Computed values

[LDA] Hg3ZrS2Cl6 (P21/c): computed widest gap near the Fermi level = 2.663 eV, computed gap between filled and empty levels = 2.663 eV
[PBEsol] Sc₄CP₂ (Pbam, no. 55), (010) surface, film thickness 10.3 Å: density of states within about 0.2 eV of the Fermi level = 0.879 states/eV per atom